Zr2SiN4 (Imma, orthorhombic) / PBEsol / hole mass (harmonic mean over directions): 0.567 m_e
KLi6BiO6 (R-3m, rhombohedral) / GLLB-SC / mean electron effective mass: 0.68 electron masses